{"formula": "reduced-density amorphous InGaZnO₄ (ρ = 5.24 g cm⁻³)", "case": "Ga atom (bonded to 4 O; 3.77 Å from the defect) at an O vacancy holding one H (charge -1; as H on metal; the missing O was bonded to 2 Ga and 2 Zn; nearest metals Ga at 1.8 Å, Zn at 2.5 Å, Ga at 2.9 Å, In at 3.3 Å and Zn at 3.5 Å)", "xc": "HSE06 on r2SCAN geometries", "remark": "such values missed their lab check; a learned potential made the glass; it may ionize in a larger cell; metals trap two of the electrons, and in HSE06 such forms are almost never as stable as charge +1; includes a lasting rearrangement of the glass", "quadrupole interaction constant C_Q of the ⁷¹Ga nucleus [MHz]": -12.5}